Computed values

[r²SCAN] KAgH2F4 in I422, no. 97: lowest optical phonon at the zone centre (negative if imaginary) = -32.03 cm⁻¹
[SevenNet-l3i5 (machine-learned potential)] MgRh2PdB in P4/mmm, no. 123: lowest optical phonon at the zone centre (negative if imaginary) = 74.10 cm⁻¹